Simulation summary

Task: estimate the r2SCAN+rVV10 result for the etch step *Ir + *F → IrF(g) (the Ir is an adatom, and takes F from the terrace) on Ir(111) with 1.0 F per nm² on its terrace (1.02 nm² cell) (remark: the saddle may be that of another motion).
Answer: Ir-F separation at the saddle point (bond formed in the reaction) 3.65 Å, iridium-fluorine distance in the transition-state geometry, for the bond that breaks 2.14 Å and lower bound on the imaginary frequency of the first-order saddle point 66 1/cm